First-principles data

Crystal & Space group & System & Functional & Result \\
\hline
Ga4As2O9 & P2/m & (10-1) surface & DFT (r2SCAN) & surface energy 0.8 J/m² \\
3R-tungsten disulphide & - & - & vdW-DF-cx & barrier to sliding 1.89 meV/Å²; barrier to sliding, at the harder gap if there are two 1.89 meV/Å² \\
ScW$_{2}$B$_{4}$ & Immm & H$_{i}$ & DFT (r2SCAN) & change of the cell's net moment with one H atom added 0.00 μB \\
(10$\bar{1}$)-oriented In$_{8}$Ga$_{16}$AsN$_{23}$ surface & Pm & - & DFT (r2SCAN) & surface energy 1.5 J/m² \\
W4BeB4 & C2/m & (31-1) surface & DFT (r2SCAN) & work function 4.8 eV \\
BaSr$_{2}$La$_{3}$Te$_{6}$ & P$\bar{4}$m2 & - & DFT (PBEsol) & surface energy of the lowest termination of the easiest face 0.33 J/m²; work function of the lowest termination of the easiest face 2.39 eV \\
(100)-oriented Sc$_{5}$Ti$_{2}$Al$_{13}$ surface & P4/mmm & - & DFT (r2SCAN) & surface energy 1.4 J/m² \\
Zr$_{3}$TiO & Pm$\bar{3}$m & - & r2SCAN+rVV10 & bulk modulus 141 GPa \\